crystal; symmetry; system; method; remark; result
BaLu₂O₄ (barium lutetium oxide); Pnma, no. 62; conduction electrons; r2SCAN + spin-orbit coupling; -; "Seebeck coefficient α for a doping density of 1e+18/cm³ at 900 K -589 μV/K; Seebeck coefficient α for a doping density of 1e+19/cm³ at 900 K -391 μV/K; Seebeck coefficient α for a doping density of 1e+20/cm³ at 900 K -202 μV/K; Seebeck coefficient α for a doping density of 1e+21/cm³ at 900 K -63 μV/K"
pyrite-type P₂Pt; Pa-3, no. 205; holes in the valence band; r2SCAN + spin-orbit coupling; -; "Seebeck coefficient α for a doping density of 1e+18/cm³ at 900 K 680 μV/K; Seebeck coefficient α for a doping density of 1e+19/cm³ at 900 K 485 μV/K; Seebeck coefficient α for a doping density of 1e+20/cm³ at 900 K 290 μV/K; Seebeck coefficient α for a doping density of 1e+21/cm³ at 900 K 117 μV/K"
ZnP₂ (zinc phosphide); Pna2₁, no. 33; conduction electrons; HSE06 + spin-orbit coupling; -; "Seebeck coefficient α for a doping density of 1e+18/cm³ at 900 K -669 μV/K; Seebeck coefficient α for a doping density of 1e+19/cm³ at 900 K -471 μV/K; Seebeck coefficient α for a doping density of 1e+20/cm³ at 900 K -277 μV/K; Seebeck coefficient α for a doping density of 1e+21/cm³ at 900 K -107 μV/K"
GeMg₂N₄Ti; Pmn2₁, no. 31; conduction electrons; HSE06 + spin-orbit coupling; -; "Seebeck coefficient α for a doping density of 1e+18/cm³ at 900 K -689 μV/K; Seebeck coefficient α for a doping density of 1e+19/cm³ at 900 K -491 μV/K; Seebeck coefficient α for a doping density of 1e+20/cm³ at 900 K -296 μV/K; Seebeck coefficient α for a doping density of 1e+21/cm³ at 900 K -130 μV/K"
CaIn2As2; R-3m; electrons; r2SCAN + spin-orbit coupling; The undoped crystal's own electrons and holes change the coefficient by 10 μV/K or more up to 10¹⁸ per cm³ at 600 K and up to 10¹⁹ at 900 K, and the second set's often at heavier doping and lower temperature too. Those values hang on the gap, and on giving electrons and holes the same relaxation time. r2SCAN usually makes a gap too narrow. HSE06 gives these bands a gap of 0.45 eV; "Seebeck coefficient α for a doping density of 1e+18/cm³ at 900 K -94 μV/K; Seebeck coefficient α for a doping density of 1e+19/cm³ at 900 K -277 μV/K; Seebeck coefficient α for a doping density of 1e+20/cm³ at 900 K -171 μV/K"
ClO₃Tl; R3m, no. 160; holes in the valence band; HSE06 + spin-orbit coupling; -; "Seebeck coefficient α for a doping density of 1e+18/cm³ at 900 K 841 μV/K; Seebeck coefficient α for a doping density of 1e+19/cm³ at 900 K 643 μV/K; Seebeck coefficient α for a doping density of 1e+20/cm³ at 900 K 444 μV/K; Seebeck coefficient α for a doping density of 1e+21/cm³ at 900 K 248 μV/K"
C₁₂H₂₁N₂NaS; P-1, no. 2; holes in the valence band; HSE06 + spin-orbit coupling; The holes are so heavy that they may hop rather than move in bands, which the calculation assumes; "Seebeck coefficient α for a doping density of 1e+18/cm³ at 900 K 730 μV/K; Seebeck coefficient α for a doping density of 1e+19/cm³ at 900 K 532 μV/K; Seebeck coefficient α for a doping density of 1e+20/cm³ at 900 K 333 μV/K; Seebeck coefficient α for a doping density of 1e+21/cm³ at 900 K 132 μV/K"
AgMgInF₆ (silver magnesium indium fluoride); P4₂nm, no. 102; conduction electrons; r2SCAN + spin-orbit coupling; -; "Seebeck coefficient α for a doping density of 1e+18/cm³ at 900 K -554 μV/K; Seebeck coefficient α for a doping density of 1e+19/cm³ at 900 K -357 μV/K; Seebeck coefficient α for a doping density of 1e+20/cm³ at 900 K -173 μV/K"
P₂S₈Zn₃; P-4n2, no. 118; holes in the valence band; HSE06 + spin-orbit coupling; -; "Seebeck coefficient α for a doping density of 1e+18/cm³ at 900 K 715 μV/K; Seebeck coefficient α for a doping density of 1e+19/cm³ at 900 K 517 μV/K; Seebeck coefficient α for a doping density of 1e+20/cm³ at 900 K 323 μV/K; Seebeck coefficient α for a doping density of 1e+21/cm³ at 900 K 151 μV/K"
Cd₅STe₄; R3m, no. 160; holes in the valence band; r2SCAN + spin-orbit coupling; The undoped crystal's own electrons and holes change the coefficient by 10 μV/K or more up to 10¹⁸ per cm³ at 600 K and up to 10¹⁹ at 900 K, and the second set's often at heavier doping and lower temperature too. Those values hang on the gap, and on giving electrons and holes the same relaxation time. r2SCAN usually makes a gap too narrow. HSE06 gives these bands a gap of 0.84 eV; "Seebeck coefficient α for a doping density of 1e+18/cm³ at 900 K 9 μV/K; Seebeck coefficient α for a doping density of 1e+19/cm³ at 900 K 326 μV/K; Seebeck coefficient α for a doping density of 1e+20/cm³ at 900 K 185 μV/K; Seebeck coefficient α for a doping density of 1e+21/cm³ at 900 K 89 μV/K"
Rb₂NaRhF₆ (rubidium sodium rhodium fluoride); Fm-3m, no. 225; conduction electrons; r2SCAN + spin-orbit coupling; -; "Seebeck coefficient α for a doping density of 1e+18/cm³ at 900 K -798 μV/K; Seebeck coefficient α for a doping density of 1e+19/cm³ at 900 K -599 μV/K; Seebeck coefficient α for a doping density of 1e+20/cm³ at 900 K -401 μV/K; Seebeck coefficient α for a doping density of 1e+21/cm³ at 900 K -202 μV/K"
AlF₇MgNa₂ weberite; -; conduction electrons; HSE06 + spin-orbit coupling; -; "Seebeck coefficient α for a doping density of 1e+18/cm³ at 900 K -565 μV/K; Seebeck coefficient α for a doping density of 1e+19/cm³ at 900 K -368 μV/K; Seebeck coefficient α for a doping density of 1e+20/cm³ at 900 K -181 μV/K"
Bi₄SeTe₅; C2/m, no. 12; conduction electrons; r2SCAN + spin-orbit coupling; The undoped crystal's own electrons and holes change the coefficient by 10 μV/K or more up to 10²⁰ per cm³ at 300 K, up to 10²⁰ at 600 K and up to 10²¹ at 900 K, and the second set's often at heavier doping and lower temperature too. Those values hang on the overlap, and on giving electrons and holes the same relaxation time. r2SCAN can close a real gap. HSE06 gives these bands no gap; "Seebeck coefficient α for a doping density of 1e+18/cm³ at 900 K -48 μV/K; Seebeck coefficient α for a doping density of 1e+19/cm³ at 900 K -48 μV/K; Seebeck coefficient α for a doping density of 1e+20/cm³ at 900 K -53 μV/K; Seebeck coefficient α for a doping density of 1e+21/cm³ at 900 K -68 μV/K"
Cd(OH)Cl; P63mc; electrons; HSE06 + spin-orbit coupling; -; "Seebeck coefficient α for a doping density of 1e+18/cm³ at 900 K -494 μV/K; Seebeck coefficient α for a doping density of 1e+19/cm³ at 900 K -298 μV/K; Seebeck coefficient α for a doping density of 1e+20/cm³ at 900 K -125 μV/K"
Sr2GaSbO6; Fm-3m; holes; r2SCAN + spin-orbit coupling; -; "Seebeck coefficient α for a doping density of 1e+18/cm³ at 900 K 834 μV/K; Seebeck coefficient α for a doping density of 1e+19/cm³ at 900 K 636 μV/K; Seebeck coefficient α for a doping density of 1e+20/cm³ at 900 K 438 μV/K; Seebeck coefficient α for a doping density of 1e+21/cm³ at 900 K 241 μV/K"
paraelectric LiNbO3; R-3c; electrons; r2SCAN + spin-orbit coupling; -; "Seebeck coefficient α for a doping density of 1e+18/cm³ at 900 K -766 μV/K; Seebeck coefficient α for a doping density of 1e+19/cm³ at 900 K -567 μV/K; Seebeck coefficient α for a doping density of 1e+20/cm³ at 900 K -370 μV/K; Seebeck coefficient α for a doping density of 1e+21/cm³ at 900 K -177 μV/K"